transition-state theory on HSE06-D3(BJ)//r²SCAN+rVV10 gives the reaction [C6H5FN]* + HfCl4 → Cl* + [C6H5FN]HfCl3 at a full inhibitor layer of FC6H4NH2 (bound by FC6H4NH2 + OH* → C6H5NF* + H2O; 3.3 per nm²) on amorphous HfO$_2$ film surface with an areal OH density of 6.7/nm² (at a gas pressure of 10 Pa, in a 1.19 nm² simulation cell) (remark: not checked against measurements; from a constrained structure, not a true saddle; one patch of a glass that a learned potential made; the constraint may raise the top; with estimated vibrations) a log10 of the rate constant of the reaction from the adsorbed state in s⁻¹ (250 °C) of 7.2.